| compound | case | method | remark | result |
|---|---|---|---|---|
| third transition state for cleavage of the Ta–O bond in the Ta2O5 cluster model TaO(OH)2-OTaO(OH)2 by HF2⁻ in aqueous solution | 6 further explicit waters, etchant at 1 mol/L, a path on which the metal first binds the new group; at this point: H transfer | B3LYP-D4/C-PCM | - | Ta-O distance (bond to the leaving group) 2.037 Å; magnitude of the imaginary frequency 794 cm-1 |
| the gas-phase protolysis TaH3Cp2 + CH3OH → TaH3(CH3O)Cp + CpH | - | ωB97X-D3(BJ) | - | Ta-O distance (new bond in the first product) 1.87 Å; Ta-O Mayer bond order (new bond in the first product) 1.16; Hirshfeld charge on the Ta in the first product 0.41 e; H-C distance (new bond in the second product) 1.11 Å; H-C Mayer bond order (new bond in the second product) 0.92 |
| the gas-phase protolysis Ta(OH)3F2 + H2O → Ta(OH)4F + HF | - | ωB97X-D3(BJ) | - | Ta-O distance (new bond in the first product) 1.91 Å; Ta-O Mayer bond order (new bond in the first product) 1.13; Hirshfeld charge on the Ta in the first product 0.90 e; H-F distance (new bond in the second product) 0.93 Å; H-F Mayer bond order (new bond in the second product) 0.97 |
| an NbOI2-type monolayer of TaOClBr (Cl and Br on alternate bridges, with the metals paired across Cl) | relaxed from a polar start | r2SCAN+rVV10 | not checked against measurements; it has no polar well; another form is lower than the polar one | Ta-O distance (Ta with 6 neighbors) 1.92 Å; Ta-Cl distance (Ta with 6 neighbors) 2.44 Å; Ta-Br distance (Ta with 6 neighbors) 2.67 Å |